crystal	symmetry	functional	bulk modulus [GPa]
Ti2Cu2GeSi	I4mm	r²SCAN	152
NaZrIr5Si2	P4/mmm, tetragonal	r²SCAN	163
BaLaYSnOS	P4/mmm	r2SCAN+rVV10	65
Cu2MoO4	P4/nbm, tetragonal	r²SCAN	62
MnP-type IrSi	Pnma	r2SCAN+rVV10	237
Fe3Co4Zn	R-3m, rhombohedral	r²SCAN	192
MgAl2GeO6	R3, rhombohedral	r²SCAN	228
Zn8Se7S	F-43m, cubic	r²SCAN	67